DFT results

When orthorhombic As2Te3 (space group Pnma) is calculated with r2SCAN+rVV10, the mean electron mass is 0.17 electron masses. When As2Te3 (C2/m) is measured, the electron mass is 0.36 m_e (300 K).

We ran GLLB-SC on trigonal NaFeAlH6 (space group P312) (under biaxial strain of +1.5% in the (0001) plane, other dimensions fixed) and found that its mean electron mass is 1.15 electron masses.